initially unpassivated, dimerized germanium (100) in the buckled p(2×2) structure, after adsorbing 6.3 bromine atoms per nm², 1.28 nm² surface cell | r²SCAN+rVV10 (remark: from a provisional projection) | mean Br-Ge ICOHP for added Br bonded to 1 Ge: -6.00 eV | avg. Br-Ge bond order from ICOBI, added Br on 1 Ge: 0.95